## diamond cubic Si (Fd-3m), Sn on Si's site next to interstitial N, charge 0, spin 1/2, about Cs symmetry, nucleus: Si with 1 N at 1.76 Å, 3 Si at 2.32 to 2.65 Å and 1 Sn at 2.63 Å, 2.65 Å from the atom with the most spin
DD-PBE0 on HSE06 geometries results
remark: sensitive to the k-mesh; the isotropic part lacks core polarization
A_iso(²⁹Si): -35.3 MHz
silicon-29 dipolar hyperfine coupling constant (A∥ − A_iso)/2: -2.60 MHz